First-principles data

Task: estimate the GGA-PBEsol result for barium orthovanadate (C2/m) (remark: doubtful: it relaxed to a cell whose proportions differ from the given one's by over 8%).
Answer: ΔH_f -2.98 eV/atom

Q: What does GGA-PBEsol give for Pt7Ta6 (R-3m)?
A: The ΔH_f is -0.46 eV/atom.

Task: estimate the WC result for Hg4BeSe5 (I-4) (remark: doubtful: it includes the strain energy of another functional's geometry).
Answer: ΔH_f -0.32 eV/atom

Q: What does RPA@r2SCAN give for Ru2As3P (Pm)?
A: The ΔH_f is -0.49 eV/atom.

Q: What does GGA-PBEsol give for Ag3ZnCu2Y6 (I4mm)?
A: The ΔH_f is -0.30 eV/atom.

Q: What does GGA-PBEsol give for Hf3Mn4Al (R-3m)?
A: The ΔH_f is -0.16 eV/atom.

Task: estimate the r²SCAN result for zinc metagermanate (R-3).
Answer: ΔH_f -1.70 eV/atom

Task: estimate the rev-vdW-DF2 result for Pb3SeTe2 (P-3m1).
Answer: ΔH_f -0.45 eV/atom

Q: What does r²SCAN give for Pd2Zr2La (I4/mmm)?
A: The ΔH_f is -0.50 eV/atom.

Task: estimate the r2SCAN+rVV10 result for PtCrTi2 (Ama2) (remark: not the ground state; doubtful).
Answer: ΔH_f -0.54 eV/atom

Q: What does r²SCAN give for Ta2Zr2C3 (C2/m)?
A: The ΔH_f is -0.92 eV/atom.

Task: estimate the GGA-PBEsol result for Sn2Pd5Ag5 (Pmmm) (Pmmm configuration, 33% heteroatomic pairs).
Answer: ΔH_f -0.21 eV/atom

Q: What does r2SCAN+D3(BJ) give for magnesium indium selenide (I-4)?
A: The ΔH_f is -0.92 eV/atom.

Task: estimate the HSE result for Al4InP4Sb (R3m).
Answer: ΔH_f -0.52 eV/atom

Task: estimate the HSE result for Sn2Mo3V3 (R-3).
Answer: ΔH_f -0.11 eV/atom

Task: estimate the GGA-PBEsol result for VTi3C3N (R3m).
Answer: ΔH_f -1.10 eV/atom

Q: What does AM05 give for InPd2Hf (P4/mmm) (remark: doubtful: it includes the strain energy of another functional's geometry)?
A: The ΔH_f is -0.66 eV/atom.

Q: What does LDA give for Al2Pd4La (I4/mmm) (remark: doubtful: it includes the strain energy of another functional's geometry)?
A: The ΔH_f is -0.83 eV/atom.

Task: estimate the HSE result for Cu2InLaCa2Se6 (Pm).
Answer: ΔH_f -1.36 eV/atom

Q: What does MACE-MPA-0 (machine-learned potential) give for CoCsBr3 (P6_3/mmc)?
A: The ΔH_f is -1.08 eV/atom.

Q: What does GGA-PBEsol give for LaGdO3 (P6_3/mmc)?
A: The ΔH_f is -3.35 eV/atom.

Q: What does r2SCAN+rVV10 give for Hf3Zr3PtLi (R3)?
A: The ΔH_f is -0.09 eV/atom.

Task: estimate the r²SCAN result for Pb4Ge3Sn (Cmm2).
Answer: ΔH_f 0.20 eV/atom

Task: estimate the OFR2 result for TiNi4Si3 (Cmm2).
Answer: ΔH_f -0.41 eV/atom

Q: What does rev-vdW-DF2 give for Au4W (I4/m) (remark: doubtful: it includes the strain energy of another functional's geometry)?
A: The ΔH_f is 0.39 eV/atom.

Task: estimate the r2SCAN+rVV10 result for In2AgNi2Co3 (R3m) (remark: doubtful: it includes the strain energy of another functional's geometry).
Answer: ΔH_f 0.21 eV/atom

Q: What does mBEEF give for Ta4NbW5 (P4/mmm)?
A: The ΔH_f is -0.10 eV/atom.

Task: estimate the GGA-PBEsol result for Cr2Ru5Rh5 (P-4m2).
Answer: ΔH_f 0.04 eV/atom

Task: estimate the r2SCAN+rVV10 result for V3CrC4 (P4/mmm) (remark: doubtful: it includes the strain energy of another functional's geometry).
Answer: ΔH_f -0.37 eV/atom

Q: What does HSE give for TaTi2 (Fd-3m)?
A: The ΔH_f is 0.18 eV/atom.

Q: What does RPA@r2SCAN give for CoPbNaH6 (F-43m)?
A: The ΔH_f is 0.03 eV/atom.

Task: estimate the PET-OMat-S (machine-learned potential) result for Cd3Nb4 (I4/mmm).
Answer: ΔH_f 0.22 eV/atom